First-principles data

crystal  symmetry  functional  result
Li6CdPb  R-3m  DFT (r2SCAN)  mean Bader effective charge QB of Li 0.84 e; mean Bader effective charge QB of Cd -2.25 e; mean Bader effective charge QB of Pb -2.82 e
Ca2Pd4Sn3Ge  P-4m2  DFT (r2SCAN)  mean Bader effective charge QB of Ca 1.45 e; mean Bader effective charge QB of Pd -0.86 e; mean Bader effective charge QB of Sn 0.21 e; mean Bader effective charge QB of Ge -0.10 e
Ag2PbZrCl8  P-1  r²SCAN+rVV10  mean Bader effective charge QB of Ag 0.61 e; mean Bader effective charge QB of Pb 1.36 e; mean Bader effective charge QB of Zr 2.44 e; mean Bader effective charge QB of Cl -0.63 e
K2Au2P2Se6  C2/m  r²SCAN+rVV10  mean Bader effective charge QB of K 0.84 e; mean Bader effective charge QB of Au -0.03 e; mean Bader effective charge QB of P 0.40 e; mean Bader effective charge QB of Se -0.40 e
MgRuGe  P4/nmm  DFT (r2SCAN)  mean Bader effective charge QB of Mg 1.59 e; mean Bader effective charge QB of Ru -0.88 e; mean Bader effective charge QB of Ge -0.71 e
SrRhIrB2  I-4m2  DFT (r2SCAN)  mean Bader effective charge QB of Sr 1.43 e; mean Bader effective charge QB of Rh -0.40 e; mean Bader effective charge QB of Ir -0.76 e; mean Bader effective charge QB of B -0.13 e
FrMoBr6  C2/c  r²SCAN+U+rVV10  mean Bader effective charge QB of Fr 0.87 e; mean Bader effective charge QB of Mo 1.82 e; mean Bader effective charge QB of Br -0.45 e
Sc4RuPd2Sn  R-3m  DFT (r2SCAN)  mean Bader effective charge QB of Sc 1.53 e; mean Bader effective charge QB of Ru -1.90 e; mean Bader effective charge QB of Pd -1.47 e; mean Bader effective charge QB of Sn -1.26 e
Li4Zn(NH2)6  C2221  DFT (r2SCAN)  mean Bader effective charge QB of Li 0.88 e; mean Bader effective charge QB of Zn 1.10 e; mean Bader effective charge QB of N -1.43 e; mean Bader effective charge QB of H 0.33 e
NiPu2HfS5  Cmc21  DFT (r2SCAN)  mean Bader effective charge QB of Ni 0.23 e; mean Bader effective charge QB of Pu 1.73 e; mean Bader effective charge QB of Hf 2.10 e; mean Bader effective charge QB of S -1.16 e
La2MgIn2  P4/mbm  DFT (r2SCAN)  mean Bader effective charge QB of La 1.25 e; mean Bader effective charge QB of Mg 0.97 e; mean Bader effective charge QB of In -1.73 e
ScPt2In2  Pmmn  DFT (r2SCAN)  mean Bader effective charge QB of Sc 1.68 e; mean Bader effective charge QB of Pt -1.42 e; mean Bader effective charge QB of In 0.58 e